Simulation summary

| compound | space group | system | theory | remark | result |
|---|---|---|---|---|---|
| Mo2Se3Te | #156 | -1% uniaxial deformation along [11-20] | MACE-MPA-0+D3(BJ) (machine-learned potential) | - | lowest zone-center optical phonon frequency (negative if imaginary) 20.60 1/cm |
| potassium lutetium sulfide (KLuS2) | #166 | P = 0.5 GPa | DFT (PBE) | - | lowest zone-center optical phonon frequency (negative if imaginary) 96.40 1/cm |
| RuIrSi4 | #166 | - | DFT (PBEsol) | - | mean density of states in a window of roughly ±0.2 eV centred on EF 0.397 states/eV per atom |
| Cu3TeS3Cl | #160 | +2% (0001) biaxial strain | DFT (PBEsol) | - | electron effective mass 0.33 m_0 |
| PdCo | #164 | - | PET-OMat-S (machine-learned potential) | not the ground state | volume 13.3 Å^3/atom |
| CdZnSe2 | P3m1 | - | DFT (PBEsol) | - | mass density 5.522 g/cc; average nearest-neighbor distance 2.494 angstrom; lattice parameter along the a axis 4.128 angstrom; unit-cell parameter c 6.840 angstrom; ⟨dNN⟩ (Cd site, 4-fold coordination) 2.606 angstrom |
| MgCdZn2O4 | Amm2 | - | PBEsol+D3 | - | transverse acoustic velocity vT in polycrystalline form 2.059 km s⁻¹; θD from elastic constants 294.5 K |
| CaBaSn2O6 | #38 | P = 8 GPa | DFT (PBE) | - | volume 13.4 Å^3/atom |